Relaxed structures from a DFT study of Al substituting for Mo at the coincidence interface of tetragonal MoSi2(110) with β-Si3N4(0001)

They can include metastable forms and reference structures, such as a clean host or a free molecule. Learned potentials proposed many of the starting structures, and made any amorphous part.

A periodic cell (AlMo17N32Si60), relaxed in r2SCAN with the first 23 atoms held:
110
Lattice="6.7653 3.9183 0 -6.7868 3.9183 0 -1.0811 -1.0037 25.6823" pbc="T T T"
Si 0.941 5.972 0.062
Si -1.413 4.756 0.24
Mo -3.772 3.502 0.374
Si 0.759 0.897 0.512
Mo 5.305 3.437 0.501
Si 3.086 4.744 0.546
Mo 0.748 3.453 0.586
N -0.237 2.461 22.421
N 4.633 2.502 22.407
N -4.623 2.764 22.398
Si 1.504 2.248 22.485
Si 3.913 4.116 22.478
Si 1.093 5.274 22.542
N 2.167 3.876 22.606
N -2.298 1.153 23.783
N 2.047 1.276 23.806
Si -4.085 3.576 23.821
Si -1.153 2.476 23.9
N -2.33 3.887 23.904
Si -1.728 5.633 23.895
N 0.05 5.395 23.954
Si -2.576 1.001 25.525
Si 1.743 1.267 25.553
Si -2.62 4.087 2.546
Si -0.361 0.161 2.634
Si -4.862 2.792 2.624
Si 4.171 2.763 2.637
Mo -2.607 1.49 2.71
Mo 1.916 1.465 2.706
Si -0.362 2.773 2.683
Si 1.914 4.083 2.68
Mo -0.352 5.391 2.682
Si 0.817 0.809 4.876
Si -1.463 2.113 4.91
Si 3.06 2.108 4.897
Mo -3.715 3.423 4.909
Mo 0.797 3.419 4.93
Mo 5.313 3.419 4.915
Si -1.455 4.734 4.863
Si 3.062 4.734 4.875
Si 0.778 6.028 4.88
Mo -2.573 1.444 7.137
Mo 1.961 1.444 7.143
Si -4.831 2.754 7.114
Si -0.284 2.775 7.139
Si 4.209 2.76 7.126
Si -2.574 4.06 7.147
Mo -0.318 5.382 7.145
Si -0.316 0.141 7.165
Si 1.922 4.05 7.17
Si -1.409 2.109 9.27
Mo -3.664 3.392 9.324
Si 0.872 0.785 9.384
Si 3.101 2.099 9.409
Mo 0.816 3.386 9.4
Mo 5.342 3.44 9.369
Si -1.424 4.742 9.401
Si 3.06 4.699 9.371
Si 0.843 6.008 9.426
Si -0.244 0.084 11.491
Si -2.503 3.886 11.481
Al -2.559 1.24 11.602
Mo 1.985 1.418 11.552
Mo -0.235 5.343 11.588
Si 1.869 3.932 11.844
Si -0.338 2.734 12.165
Si -5.035 3.013 12.296
Si -2.487 6.041 12.384
N 2.034 3.918 13.832
Si 1.464 2.151 13.877
N -0.284 2.428 13.92
Si 0.823 5.26 13.91
N 4.413 2.609 14.049
N -4.783 2.686 13.974
Si 3.799 4.226 13.968
N -2.44 3.903 15.155
N 1.899 1.347 15.348
Si -1.349 2.512 15.269
Si -4.184 3.654 15.278
Si -1.783 5.533 15.329
N -2.42 1.114 15.378
N -0.045 5.308 15.397
Si 1.39 2.257 16.741
N -0.368 2.457 16.724
N -4.683 2.829 16.738
N 2.099 3.887 16.694
N 4.58 2.476 16.78
Si 3.858 4.094 16.772
Si 1.042 5.314 16.763
N -2.4 3.89 18.14
N -2.375 1.018 18.19
N 1.886 1.392 18.169
Si -1.348 2.462 18.165
Si -4.164 3.697 18.155
N 0.08 5.327 18.21
Si -1.683 5.51 18.186
Si 1.426 2.26 19.609
N -0.337 2.442 19.587
N 4.642 2.459 19.613
N -4.654 2.839 19.588
N 2.143 3.88 19.63
Si 3.905 4.073 19.622
Si 1.092 5.308 19.637
N -2.343 1.024 21.027
N 1.945 1.386 21.022
Si -1.303 2.455 21.039
Si -4.123 3.685 21.011
Si -1.648 5.503 21.036
N -2.361 3.881 21.067
N 0.109 5.308 21.078

A periodic cell (AlMo17N32Si60), relaxed in r2SCAN with the first 23 atoms held:
110
Lattice="6.7653 3.9183 0 -6.7868 3.9183 0 -1.0811 -1.0037 25.6823" pbc="T T T"
Si 0.941 5.972 0.062
Si -1.413 4.756 0.24
Mo -3.772 3.502 0.374
Si 0.759 0.897 0.512
Mo 5.305 3.437 0.501
Si 3.086 4.744 0.546
Mo 0.748 3.453 0.586
N -0.237 2.461 22.421
N 4.633 2.502 22.407
N -4.623 2.764 22.398
Si 1.504 2.248 22.485
Si 3.913 4.116 22.478
Si 1.093 5.274 22.542
N 2.167 3.876 22.606
N -2.298 1.153 23.783
N 2.047 1.276 23.806
Si -4.085 3.576 23.821
Si -1.153 2.476 23.9
N -2.33 3.887 23.904
Si -1.728 5.633 23.895
N 0.05 5.395 23.954
Si -2.576 1.001 25.525
Si 1.743 1.267 25.553
Si -0.355 0.142 2.64
Si 4.182 2.747 2.641
Si -4.85 2.777 2.63
Si -2.614 4.068 2.552
Mo 1.923 1.446 2.725
Mo -2.601 1.471 2.731
Si -0.35 2.755 2.69
Si 1.922 4.064 2.689
Mo -0.343 5.375 2.698
Si 0.835 0.785 4.891
Si -1.445 2.079 4.93
Si 3.072 2.083 4.912
Mo -3.696 3.397 4.944
Mo 5.331 3.388 4.947
Si -1.438 4.702 4.861
Si 3.085 4.702 4.9
Si 0.797 5.995 4.88
Mo 0.814 3.39 4.959
Si -4.778 2.728 7.123
Si -0.286 0.094 7.177
Mo -2.525 1.39 7.2
Mo 1.971 1.431 7.2
Si -0.27 2.721 7.169
Si 4.237 2.719 7.15
Si -2.568 4.008 7.159
Si 1.959 4.016 7.204
Mo -0.286 5.329 7.165
Si -1.41 4.633 9.299
Si 0.895 5.977 9.287
Si 0.891 0.743 9.417
Si -1.377 2.032 9.436
Mo 5.408 3.297 9.446
Mo -3.616 3.358 9.401
Si 3.132 4.661 9.448
Si 3.119 2.042 9.46
Mo 0.859 3.415 9.491
Si -0.229 0.081 11.534
Mo -2.553 1.342 11.573
Mo 1.98 1.302 11.591
Si -2.477 3.954 11.567
Al -0.185 5.189 11.556
Si 2.174 3.807 11.819
Si 4.246 2.536 12.086
Si -0.405 2.327 12.239
Si -4.359 2.911 12.373
N 2.068 3.933 13.767
Si 1.496 2.201 13.883
N 4.543 2.657 13.857
Si 3.912 4.328 13.856
Si 0.893 5.277 13.941
N -0.237 2.555 13.955
N -4.853 2.736 14.029
N -2.467 3.937 15.129
Si -1.801 5.574 15.225
Si -1.36 2.566 15.276
Si -4.212 3.699 15.299
N -2.393 1.139 15.351
N 1.916 1.405 15.355
N -0.06 5.311 15.363
Si 1.384 2.305 16.743
N -0.376 2.501 16.727
N 4.573 2.504 16.707
N -4.711 2.869 16.746
N 2.093 3.933 16.667
Si 3.86 4.128 16.734
Si 1.025 5.347 16.75
N -2.417 3.914 18.122
Si -1.703 5.537 18.141
N -2.382 1.036 18.171
N 1.88 1.427 18.165
Si -1.361 2.486 18.164
Si -4.18 3.727 18.16
N 0.061 5.353 18.191
Si 1.416 2.282 19.61
N -0.348 2.459 19.585
N 4.63 2.473 19.586
N -4.668 2.859 19.583
N 2.131 3.902 19.617
Si 3.896 4.09 19.607
Si 1.077 5.328 19.626
N -2.348 1.028 21.021
N 1.941 1.397 21.017
Si -1.309 2.462 21.041
Si -4.13 3.692 21.012
Si -1.656 5.514 21.021
N -2.368 3.889 21.059
N 0.102 5.319 21.07

A periodic cell (AlMo17N32Si60), relaxed in r2SCAN with the first 23 atoms held:
110
Lattice="6.7653 3.9183 0 -6.7868 3.9183 0 -1.0811 -1.0037 25.6823" pbc="T T T"
Si 0.941 5.972 0.062
Si -1.413 4.756 0.24
Mo -3.772 3.502 0.374
Si 0.759 0.897 0.512
Mo 5.305 3.437 0.501
Si 3.086 4.744 0.546
Mo 0.748 3.453 0.586
N -0.237 2.461 22.421
N 4.633 2.502 22.407
N -4.623 2.764 22.398
Si 1.504 2.248 22.485
Si 3.913 4.116 22.478
Si 1.093 5.274 22.542
N 2.167 3.876 22.606
N -2.298 1.153 23.783
N 2.047 1.276 23.806
Si -4.085 3.576 23.821
Si -1.153 2.476 23.9
N -2.33 3.887 23.904
Si -1.728 5.633 23.895
N 0.05 5.395 23.954
Si -2.576 1.001 25.525
Si 1.743 1.267 25.553
Si -2.603 4.071 2.549
Si -0.345 0.144 2.634
Si 4.192 2.748 2.64
Si -4.843 2.778 2.63
Mo -2.589 1.475 2.72
Mo 1.934 1.451 2.709
Si -0.342 2.757 2.692
Si 1.932 4.067 2.686
Mo -0.334 5.378 2.69
Si 0.848 0.783 4.872
Si -1.43 2.087 4.927
Si 3.09 2.084 4.896
Mo -3.682 3.398 4.921
Mo 0.831 3.39 4.942
Mo 5.348 3.393 4.928
Si -1.419 4.702 4.871
Si 3.097 4.709 4.897
Si 0.815 5.995 4.887
Mo 1.997 1.414 7.149
Si -4.778 2.715 7.127
Si 4.276 2.73 7.126
Si -0.278 0.095 7.164
Mo -2.522 1.424 7.173
Si -0.252 2.725 7.171
Si -2.53 4.022 7.152
Si 1.984 4.019 7.199
Mo -0.258 5.322 7.16
Si 0.887 0.738 9.331
Si 3.175 2.056 9.289
Si -1.36 2.052 9.442
Mo 0.941 3.328 9.437
Mo 5.426 3.35 9.383
Mo -3.626 3.373 9.367
Si -1.355 4.64 9.403
Si 0.901 5.966 9.421
Si 3.167 4.662 9.455
Si -0.234 0.059 11.543
Si -2.589 4.098 11.546
Mo -2.499 1.311 11.598
Al 1.923 1.464 11.58
Mo -0.239 5.326 11.554
Si 1.99 4.177 11.811
Si -4.668 2.704 12.116
Si 4.665 2.721 12.33
Si -0.735 2.91 12.346
N 1.978 3.995 13.777
Si 1.413 2.293 13.927
N -4.917 2.833 13.879
Si 3.764 4.355 13.924
Si 0.725 5.372 13.866
N -0.304 2.525 13.989
N 4.331 2.68 14.032
N -2.503 3.945 15.138
Si -4.257 3.701 15.224
N 1.863 1.414 15.334
Si -1.415 2.557 15.312
Si -1.863 5.584 15.299
N -2.483 1.171 15.395
N -0.112 5.37 15.372
Si 1.345 2.301 16.746
N -0.413 2.492 16.743
N -4.745 2.878 16.696
N 2.044 3.931 16.675
Si 0.984 5.36 16.735
N 4.52 2.507 16.772
Si 3.808 4.13 16.768
Si -4.205 3.721 18.13
N -2.44 3.912 18.13
N -2.416 1.04 18.195
N 1.851 1.418 18.157
Si -1.389 2.483 18.181
N 0.041 5.356 18.196
Si -1.724 5.535 18.171
Si 1.401 2.274 19.608
N -0.362 2.456 19.59
N 4.615 2.471 19.612
N -4.681 2.856 19.568
N 2.116 3.894 19.622
Si 3.879 4.085 19.623
Si 1.065 5.324 19.622
N -2.357 1.03 21.028
N 1.932 1.391 21.015
Si -1.316 2.461 21.046
Si -4.137 3.688 21.001
Si -1.659 5.509 21.03
N -2.374 3.886 21.064
N 0.099 5.317 21.074

A periodic cell (AlMo17N32Si60), relaxed in r2SCAN with the first 23 atoms held:
110
Lattice="6.7653 3.9183 0 -6.7868 3.9183 0 -1.0811 -1.0037 25.6823" pbc="T T T"
Si 0.941 5.972 0.062
Si -1.413 4.756 0.24
Mo -3.772 3.502 0.374
Si 0.759 0.897 0.512
Mo 5.305 3.437 0.501
Si 3.086 4.744 0.546
Mo 0.748 3.453 0.586
N -0.237 2.461 22.421
N 4.633 2.502 22.407
N -4.623 2.764 22.398
Si 1.504 2.248 22.485
Si 3.913 4.116 22.478
Si 1.093 5.274 22.542
N 2.167 3.876 22.606
N -2.298 1.153 23.783
N 2.047 1.276 23.806
Si -4.085 3.576 23.821
Si -1.153 2.476 23.9
N -2.33 3.887 23.904
Si -1.728 5.633 23.895
N 0.05 5.395 23.954
Si -2.576 1.001 25.525
Si 1.743 1.267 25.553
Si -2.614 4.074 2.546
Si -0.355 0.15 2.635
Si -4.854 2.783 2.625
Si 4.178 2.75 2.637
Mo -2.6 1.477 2.716
Mo 1.924 1.453 2.702
Si -0.354 2.759 2.687
Si 1.923 4.069 2.682
Mo -0.346 5.382 2.671
Si 0.825 0.792 4.873
Si -1.453 2.09 4.919
Si 3.067 2.094 4.895
Mo -3.706 3.409 4.913
Mo 0.807 3.397 4.922
Mo 5.329 3.391 4.92
Si -1.444 4.704 4.855
Si 3.076 4.713 4.89
Si 0.798 6.001 4.87
Mo -2.551 1.413 7.14
Mo 1.962 1.429 7.148
Si -4.814 2.724 7.118
Si -0.282 2.737 7.143
Si 4.218 2.72 7.134
Si -2.556 4.033 7.147
Mo -0.298 5.339 7.124
Si -0.287 0.108 7.158
Si 1.938 4.025 7.186
Mo -3.627 3.355 9.325
Mo 5.389 3.362 9.34
Si 0.896 0.682 9.391
Si -1.433 2.017 9.395
Si 3.161 2.01 9.42
Si -1.416 4.7 9.375
Si 3.164 4.679 9.413
Si 0.85 5.996 9.404
Al 0.84 3.311 9.672
Mo 1.953 1.427 11.527
Mo -0.165 5.23 11.524
Si -0.228 -0.061 11.565
Mo -2.544 1.343 11.558
Si -2.487 3.954 11.566
Si 2.146 3.98 11.995
Si 4.393 2.483 12.175
Si -4.597 2.908 12.241
Si -0.447 2.316 12.303
Si 1.505 2.244 13.919
N 4.479 2.661 13.947
N 2.091 3.968 13.888
Si 3.9 4.328 13.91
Si 0.857 5.324 13.914
N -0.23 2.517 14.007
N -4.847 2.787 13.976
N -2.448 3.941 15.151
Si -1.35 2.568 15.315
Si -4.195 3.695 15.277
Si -1.793 5.578 15.268
N -2.387 1.155 15.386
N 1.934 1.404 15.363
N -0.05 5.334 15.38
N 4.578 2.507 16.745
N -4.694 2.866 16.735
N 2.101 3.93 16.705
Si 1.4 2.301 16.755
N -0.359 2.503 16.756
Si 3.864 4.129 16.759
Si 1.034 5.348 16.753
N -2.405 3.912 18.14
N -2.374 1.039 18.193
N 1.89 1.419 18.175
Si -1.35 2.486 18.18
Si -4.168 3.72 18.154
N 0.072 5.355 18.202
Si -1.691 5.536 18.159
Si 1.425 2.277 19.615
N -0.338 2.458 19.6
N 4.636 2.473 19.602
N -4.658 2.854 19.584
N 2.138 3.897 19.634
Si 3.902 4.088 19.617
Si 1.085 5.324 19.629
N -2.345 1.029 21.03
N 1.945 1.393 21.024
Si -1.307 2.461 21.043
Si -4.125 3.691 21.009
Si -1.651 5.511 21.025
N -2.364 3.888 21.071
N 0.106 5.318 21.076

A periodic cell (AlMo17N32Si60), relaxed in r2SCAN with the first 23 atoms held:
110
Lattice="6.7653 3.9183 0 -6.7868 3.9183 0 -1.0811 -1.0037 25.6823" pbc="T T T"
Si 0.941 5.972 0.062
Si -1.413 4.756 0.24
Mo -3.772 3.502 0.374
Si 0.759 0.897 0.512
Mo 5.305 3.437 0.501
Si 3.086 4.744 0.546
Mo 0.748 3.453 0.586
N -0.237 2.461 22.421
N 4.633 2.502 22.407
N -4.623 2.764 22.398
Si 1.504 2.248 22.485
Si 3.913 4.116 22.478
Si 1.093 5.274 22.542
N 2.167 3.876 22.606
N -2.298 1.153 23.783
N 2.047 1.276 23.806
Si -4.085 3.576 23.821
Si -1.153 2.476 23.9
N -2.33 3.887 23.904
Si -1.728 5.633 23.895
N 0.05 5.395 23.954
Si -2.576 1.001 25.525
Si 1.743 1.267 25.553
Si -2.613 4.079 2.55
Si -0.355 0.155 2.634
Si -4.853 2.785 2.628
Si 4.179 2.757 2.639
Mo -2.6 1.484 2.711
Mo 1.923 1.458 2.712
Si -0.355 2.766 2.688
Si 1.921 4.076 2.684
Mo -0.343 5.384 2.68
Si 0.832 0.799 4.88
Si -1.445 2.098 4.918
Si 3.067 2.096 4.904
Mo -3.696 3.405 4.921
Mo 0.806 3.414 4.939
Mo 5.326 3.406 4.915
Si -1.446 4.721 4.862
Si 3.077 4.717 4.885
Si 0.794 6.018 4.879
Mo 1.969 1.427 7.139
Si -4.81 2.732 7.132
Si 4.227 2.738 7.121
Si -0.295 0.12 7.151
Mo -2.543 1.42 7.153
Si -0.289 2.742 7.162
Si -2.551 4.044 7.161
Si 1.96 4.044 7.175
Mo -0.303 5.367 7.151
Mo -3.65 3.396 9.327
Mo 0.867 3.357 9.344
Si 0.903 0.778 9.423
Si -1.412 2.097 9.415
Si 3.069 2.05 9.399
Si -1.364 4.61 9.412
Si 3.071 4.731 9.436
Si 0.899 5.937 9.421
Al 5.329 3.326 9.54
Mo -2.518 1.307 11.544
Mo -0.23 5.37 11.546
Mo 1.991 1.408 11.554
Si -2.55 3.904 11.584
Si -0.21 0.133 11.724
Si 1.979 3.961 11.901
Si -0.382 2.683 12.167
Si -4.766 2.884 12.228
Si 4.316 2.321 12.304
N 2.028 3.933 13.844
Si 1.457 2.186 13.885
N -0.279 2.502 13.932
Si 3.831 4.263 13.919
Si 0.818 5.297 13.91
N 4.413 2.618 14.025
N -4.818 2.718 13.976
N -2.464 3.916 15.157
N 1.885 1.364 15.346
Si -1.366 2.537 15.272
Si -4.207 3.667 15.272
Si -1.81 5.545 15.309
N -2.414 1.125 15.367
N -0.067 5.323 15.388
Si 1.379 2.275 16.738
N -0.379 2.477 16.726
N -4.701 2.843 16.735
N 2.087 3.904 16.692
N 4.563 2.486 16.77
Si 3.85 4.109 16.755
Si 1.025 5.327 16.753
Si -4.177 3.706 18.149
N -2.413 3.899 18.142
N -2.384 1.026 18.185
N 1.876 1.403 18.166
Si -1.359 2.471 18.163
N 0.067 5.337 18.207
Si -1.697 5.521 18.174
Si 1.419 2.267 19.606
N -0.344 2.449 19.587
N 4.634 2.465 19.61
N -4.663 2.846 19.585
N 2.136 3.887 19.631
Si 3.898 4.08 19.615
Si 1.083 5.314 19.63
N -2.347 1.026 21.027
N 1.941 1.39 21.022
Si -1.307 2.457 21.037
Si -4.127 3.688 21.006
Si -1.651 5.506 21.029
N -2.365 3.884 21.071
N 0.106 5.312 21.079

A periodic cell (AlMo17N32Si60), relaxed in r2SCAN with the first 23 atoms held:
110
Lattice="6.7653 3.9183 0 -6.7868 3.9183 0 -1.0811 -1.0037 25.6823" pbc="T T T"
Si 0.941 5.972 0.062
Si -1.413 4.756 0.24
Mo -3.772 3.502 0.374
Si 0.759 0.897 0.512
Mo 5.305 3.437 0.501
Si 3.086 4.744 0.546
Mo 0.748 3.453 0.586
N -0.237 2.461 22.421
N 4.633 2.502 22.407
N -4.623 2.764 22.398
Si 1.504 2.248 22.485
Si 3.913 4.116 22.478
Si 1.093 5.274 22.542
N 2.167 3.876 22.606
N -2.298 1.153 23.783
N 2.047 1.276 23.806
Si -4.085 3.576 23.821
Si -1.153 2.476 23.9
N -2.33 3.887 23.904
Si -1.728 5.633 23.895
N 0.05 5.395 23.954
Si -2.576 1.001 25.525
Si 1.743 1.267 25.553
Si -2.621 4.086 2.549
Si -0.364 0.161 2.637
Si -4.861 2.793 2.627
Si 4.169 2.764 2.639
Mo -2.608 1.488 2.712
Mo 1.914 1.466 2.707
Si -0.363 2.772 2.687
Si 1.913 4.082 2.685
Mo -0.354 5.39 2.689
Si 0.812 0.805 4.875
Si -1.467 2.118 4.92
Si 3.061 2.108 4.896
Mo -3.717 3.423 4.91
Mo 0.798 3.411 4.941
Mo 5.308 3.427 4.928
Si -1.457 4.732 4.869
Si 3.058 4.736 4.885
Si 0.773 6.023 4.888
Mo 1.952 1.446 7.141
Si -4.833 2.761 7.113
Si 4.199 2.758 7.135
Si -2.59 4.058 7.144
Mo -0.323 5.367 7.141
Si -0.31 0.14 7.166
Mo -2.578 1.458 7.164
Si -0.313 2.754 7.162
Si 1.939 4.064 7.178
Mo 0.82 3.406 9.345
Mo 5.372 3.38 9.345
Si 0.809 0.832 9.391
Si -1.402 2.05 9.426
Si 3.082 2.136 9.389
Si 3.109 4.629 9.447
Si -1.383 4.713 9.44
Si 0.786 5.971 9.407
Al -3.736 3.362 9.529
Mo 2.008 1.38 11.507
Si -0.395 0.165 11.567
Mo -2.618 1.428 11.567
Mo -0.193 5.34 11.591
Si -2.454 3.988 11.681
Si 2.024 3.865 11.876
Si 4.338 2.425 12.222
Si -0.41 2.683 12.22
Si -5.099 3.065 12.358
N 2.083 3.893 13.84
Si 1.508 2.146 13.877
Si 3.875 4.278 13.916
Si 0.879 5.229 13.922
N -0.218 2.454 13.962
N 4.483 2.643 13.976
N -4.776 2.688 14.009
N -2.415 3.91 15.141
Si -1.321 2.524 15.281
Si -4.154 3.655 15.295
Si -1.769 5.552 15.273
N -2.389 1.129 15.375
N 1.941 1.349 15.352
N -0.028 5.301 15.384
Si 1.414 2.265 16.738
N -0.345 2.464 16.736
N 4.598 2.481 16.747
N -4.666 2.831 16.748
N 2.117 3.896 16.691
Si 3.879 4.102 16.753
Si 1.054 5.318 16.758
N -2.389 3.892 18.136
N -2.363 1.019 18.185
N 1.902 1.397 18.171
Si -1.336 2.463 18.165
Si -4.152 3.7 18.16
N 0.088 5.333 18.203
Si -1.675 5.516 18.161
Si 1.433 2.264 19.608
N -0.33 2.443 19.591
N 4.647 2.46 19.599
N -4.648 2.842 19.59
N 2.148 3.884 19.63
Si 3.912 4.075 19.613
Si 1.096 5.312 19.633
N -2.341 1.023 21.026
N 1.949 1.388 21.025
Si -1.301 2.455 21.036
Si -4.12 3.687 21.011
Si -1.646 5.506 21.027
N -2.358 3.882 21.069
N 0.111 5.311 21.076

A slab (AlMo17N32Si60), relaxed in r2SCAN with the first 23 atoms held:
110
Lattice="6.7653 3.9183 0 -6.7868 3.9183 0 0 0 36.77" pbc="T T F"
N -0.237 2.461 15.292
N -4.623 2.764 15.269
Si 3.913 4.116 15.349
N -2.154 6.42 15.278
Si 1.504 2.248 15.356
Si 1.093 5.274 15.412
N 2.167 3.876 15.477
N 2.047 1.276 16.677
Si -4.085 3.576 16.692
N 4.467 5.071 16.654
Si -1.153 2.476 16.771
N -2.33 3.887 16.775
N 0.05 5.395 16.824
Si -1.728 5.633 16.766
Si 1.743 1.267 18.424
Si 4.189 4.919 18.395
Si -0.14 4.968 18.615
Si -2.494 3.752 18.793
Mo 1.912 6.416 18.927
Mo -0.333 2.449 19.139
Si 2.005 3.74 19.099
Si 6.443 3.812 19.066
Mo -2.563 6.351 19.054
N 2.169 3.865 6.5
N -0.301 2.462 6.701
N -4.592 2.793 6.701
N -2.16 6.347 6.705
Si 1.282 2.415 6.937
Si 3.868 3.821 6.938
Si 1.354 5.356 6.944
Si -1.312 2.445 8.047
Si -4.104 3.681 8.046
Si -1.639 5.479 8.05
N 1.977 1.415 8.139
N -2.353 3.868 8.075
N 4.38 4.924 8.139
N 0.143 5.254 8.148
N 2.169 3.866 9.545
Si 1.424 2.24 9.605
N -0.336 2.395 9.564
N -4.634 2.861 9.565
Si 3.951 4.033 9.606
Si 1.13 5.323 9.616
N -2.081 6.351 9.567
N 1.94 1.386 11.026
Si -1.309 2.44 11.003
Si -4.111 3.686 10.999
N -2.352 3.87 11.018
N 4.431 4.909 11.023
N 0.135 5.305 11.042
Si -1.632 5.485 11.005
N -0.31 2.424 12.445
N -4.625 2.833 12.441
N -2.109 6.363 12.445
Si 1.453 2.25 12.468
N 2.172 3.87 12.49
Si 3.936 4.057 12.467
Si 1.123 5.3 12.491
N 1.959 1.382 13.893
Si -1.289 2.447 13.892
Si -4.109 3.679 13.872
N -2.347 3.876 13.939
N 4.435 4.931 13.885
N 0.124 5.306 13.933
Si -1.637 5.502 13.89
Si -3.73 3.093 21.121
Si -1.468 1.787 21.247
Si 3.066 1.778 21.203
Si 5.292 3.089 21.206
Si 0.797 5.723 21.194
Mo 0.804 0.47 21.298
Si 0.801 3.094 21.254
Mo -1.464 4.401 21.28
Mo 3.042 4.416 21.304
Si -2.581 3.757 23.44
Si 1.928 1.136 23.494
Mo -0.328 2.438 23.542
Mo 4.185 2.447 23.537
Si 1.942 3.758 23.47
Si 6.457 3.757 23.465
Si -0.347 5.049 23.462
Si 4.175 5.052 23.507
Mo 1.923 6.365 23.531
Si -3.732 3.089 25.732
Si 5.314 3.094 25.747
Si 0.813 5.722 25.732
Mo 0.804 0.496 25.806
Si -1.445 1.797 25.755
Si 3.073 1.797 25.751
Si 0.798 3.095 25.753
Mo -1.459 4.405 25.763
Mo 3.063 4.395 25.807
Si -2.601 3.743 27.921
Si -0.318 5.067 27.919
Si 1.916 1.138 28.055
Mo -0.341 2.475 28.056
Si 1.952 3.753 28.06
Si 6.46 3.77 28.056
Si 4.173 5.039 28.055
Mo -2.578 6.335 28.055
Mo 1.923 6.364 28.054
Al -1.458 4.404 30.141
Mo 0.807 0.491 30.213
Mo 3.061 4.399 30.215
Si -1.395 1.726 30.317
Si 3.039 1.873 30.315
Si 0.83 3.016 30.318
Si -3.758 3.075 30.322
Si 5.264 3.163 30.317
Si 0.839 5.734 30.321

A slab (AlMo17N32Si60), relaxed in r2SCAN with the first 23 atoms held:
110
Lattice="6.7653 3.9183 0 -6.7868 3.9183 0 0 0 36.77" pbc="T T F"
N -0.237 2.461 15.292
N -4.623 2.764 15.269
Si 3.913 4.116 15.349
N -2.154 6.42 15.278
Si 1.504 2.248 15.356
Si 1.093 5.274 15.412
N 2.167 3.876 15.477
N 2.047 1.276 16.677
Si -4.085 3.576 16.692
N 4.467 5.071 16.654
Si -1.153 2.476 16.771
N -2.33 3.887 16.775
N 0.05 5.395 16.824
Si -1.728 5.633 16.766
Si 1.743 1.267 18.424
Si 4.189 4.919 18.395
Si -0.14 4.968 18.615
Si -2.494 3.752 18.793
Mo 1.912 6.416 18.927
Mo -0.333 2.449 19.139
Si 2.005 3.74 19.099
Si 6.443 3.812 19.066
Mo -2.563 6.351 19.054
Al -1.005 5.863 5.277
N 2.124 3.833 6.475
N -0.342 2.414 6.675
N -4.616 2.754 6.711
Si 1.096 5.412 6.676
N -2.098 6.398 6.706
Si 1.247 2.403 6.926
Si 3.754 3.843 6.978
Si -1.325 2.431 8.044
Si -4.135 3.642 8.029
N -2.369 3.866 8.046
N 1.978 1.415 8.119
N 4.365 4.901 8.145
Si -1.631 5.448 8.149
N 0.111 5.264 8.164
N -0.347 2.383 9.549
N 2.155 3.856 9.535
Si 1.419 2.232 9.598
N -4.633 2.854 9.559
Si 3.917 4.04 9.63
Si 1.121 5.324 9.581
N -2.117 6.354 9.579
N 1.932 1.381 11.016
Si -1.311 2.441 11.004
Si -4.118 3.681 10.995
N -2.354 3.87 11
N 4.424 4.912 11.027
N 0.134 5.31 11.03
Si -1.63 5.482 11.024
N -0.312 2.423 12.437
N -4.625 2.832 12.436
N -2.112 6.364 12.447
Si 1.451 2.248 12.466
N 2.169 3.869 12.478
Si 3.931 4.058 12.476
Si 1.119 5.302 12.485
N 1.957 1.382 13.886
Si -1.288 2.449 13.897
Si -4.111 3.676 13.875
N -2.348 3.876 13.927
N 4.435 4.933 13.883
N 0.124 5.306 13.926
Si -1.637 5.502 13.898
Si -3.728 3.095 21.123
Si 3.068 1.778 21.208
Si 5.296 3.091 21.205
Si 0.799 5.724 21.203
Mo 0.808 0.473 21.289
Si -1.467 1.789 21.251
Si 0.804 3.096 21.254
Mo -1.461 4.402 21.275
Mo 3.046 4.419 21.295
Si 1.932 1.136 23.492
Mo -0.325 2.438 23.524
Mo 4.186 2.449 23.517
Si -2.578 3.759 23.455
Si 1.942 3.761 23.469
Si 6.458 3.756 23.463
Si -0.345 5.05 23.479
Si 4.177 5.055 23.504
Mo 1.925 6.366 23.525
Si -1.448 1.805 25.745
Si 3.079 1.789 25.74
Si 0.795 3.104 25.744
Si 5.321 3.086 25.738
Mo 0.808 0.492 25.775
Si -3.718 3.097 25.765
Mo -1.457 4.405 25.755
Mo 3.062 4.4 25.777
Si 0.802 5.715 25.766
Si 1.92 1.133 28.019
Mo -0.333 2.463 28.004
Si 1.952 3.759 28.024
Si 6.464 3.766 28.022
Si 4.173 5.044 28.021
Mo -2.582 6.347 28.002
Si -2.555 3.77 28.067
Si -0.36 5.04 28.06
Mo 1.925 6.364 28.05
Mo 0.782 0.539 30.185
Si -1.433 1.766 30.217
Si 3.052 1.822 30.212
Si 0.817 3.07 30.214
Si 5.304 3.124 30.216
Mo 3.089 4.352 30.185
Si -3.778 3.059 30.328
Si 0.865 5.752 30.328
